{"compound": "wurtzite GaN", "space_group": "P63mc", "system": "Al substituting for Ga neighboring a N self-interstitial, charge +1, spin 1, about Cs symmetry, nucleus: N with 1 N at 1.26 Å, 1 Al at 1.90 Å and 1 Ga at 1.98 Å, part of the defect, 1.26 Å from the atom with the most spin", "method": "HSE06", "integrated p spin density inside the atomic PAW sphere [electrons]": 0.540}